gas-phase proton-transfer reaction PtF6 + HI → PtF5I + HF / ωB97X-D3(BJ) / entropy of reaction at 298 K and 1 bar 18.7 J/(mol K) / zero-point energy difference (products minus reactants) 3.7 kJ/mol
formation of B(CH2)(CH3)2 and OH from B(CH3)3 and a free O atom via gas-phase abstraction / ωB97X-D3(BJ) / entropy of reaction at 298 K and 1 bar 30.6 J/(mol K) / zero-point energy difference (products minus reactants) -10.1 kJ/mol
vapor-phase reaction of the amidinate Rh(Me-amd)(CO)2 with CH4 yielding RhH(Me-amd)(CH3)(CO)2, Me-amd: N,N'-dimethylacetamidinate / ωB97X-D3(BJ) / entropy of reaction at 298 K and 1 bar -133.4 J/(mol K) / zero-point energy difference (products minus reactants) 1.6 kJ/mol
the gas-phase insertion RuOF4 + SiF2 → RuO(SiF3)F3 / ωB97X-D3(BJ) (remark: a species has a lower, rearranged form) / entropy of reaction at 298 K and 1 bar -153.5 J/(mol K) / zero-point energy difference (products minus reactants) 7.2 kJ/mol
ligand redistribution WH3Br2(g) + SiH4(g) → WH4Br(g) + SiH3Br(g) / ωB97X-D3(BJ) / entropy of reaction at 298 K and 1 bar 19.7 J/(mol K) / zero-point energy difference (products minus reactants) -0.2 kJ/mol
gas-phase reaction HfI4 + B(OH)(OSiH3)2 → Hf(OB(OSiH3)2)I3 + HI, second reactant: a molecular model of boron's hydroxyl; surface modeled: silica / ωB97X-D3(BJ) (remark: the new group bends back onto the metal, which a surface may not allow) / entropy of reaction at 298 K and 1 bar -18.8 J/(mol K)
gas-phase reaction Rh(Me-amd)(CO)2 + O → Rh(CH3NC(CH3)NCH2)(CO)2 + OH, Me-amd: N,N'-dimethylacetamidinate / ωB97X-D3(BJ) / entropy of reaction at 298 K and 1 bar 16.1 J/(mol K) / zero-point energy difference (products minus reactants) -10.5 kJ/mol
Ta(CH3O)4(HCHO) + CH4 abstraction channel of the gas-phase Ta(CH3O)5 + CH3 reaction / ωB97X-D3(BJ) / entropy of reaction at 298 K and 1 bar -1.6 J/(mol K) / zero-point energy difference (products minus reactants) 1.6 kJ/mol
the gas-phase oxidative addition MoI4 + H2 → MoH2I4 / ωB97X-D3(BJ) / entropy of reaction at 298 K and 1 bar -111.5 J/(mol K) / zero-point energy difference (products minus reactants) 15.7 kJ/mol
the gas-phase ligand exchange Al(CH3)2Cl + BBr3 → Al(CH3)BrCl + BBr2CH3 / ωB97X-D3(BJ) / entropy of reaction at 298 K and 1 bar 9.9 J/(mol K) / zero-point energy difference (products minus reactants) 5.2 kJ/mol
ligand redistribution SiH2ClCH3(g) + Al(CH3)3(g) → SiH2(CH3)2(g) + Al(CH3)2Cl(g) / ωB97X-D3(BJ) / entropy of reaction at 298 K and 1 bar -4.9 J/(mol K) / zero-point energy difference (products minus reactants) 3.9 kJ/mol
gas-phase proton-transfer reaction VOCl3 + CH3OH → VO(CH3O)Cl2 + HCl / ωB97X-D3(BJ) / entropy of reaction at 298 K and 1 bar -11.4 J/(mol K) / zero-point energy difference (products minus reactants) -9.5 kJ/mol